With r2SCAN+rVV10, we obtain for the reaction HF(g) → F(surface) + 1/2 H2(g) on initially unpassivated palladium (111) surface with fluorine adsorbed to an areal density of 15.3 atoms/nm² (0.79 nm² surface cell) (remark: this method missed its lab check; a rebuilt layer, which a real surface needn't reach; its electronic state is in doubt; r2SCAN+rVV10's magnetism here may be an artefact) a mean differential reaction energy over the range from zero to this coverage of 0.58 eV.
Calculations on the reaction H2S(g) → S(surface) + H2(g) on initially bare Rh(111), after adsorbing 1.3 S per nm² (0.75 nm² cell) with RPBE//r2SCAN+rVV10 (remark: r2SCAN+rVV10 missed its lab check; r2SCAN+rVV10's magnetism here may be an artefact) yield a mean differential reaction energy over the range from zero to this coverage of -1.84 eV.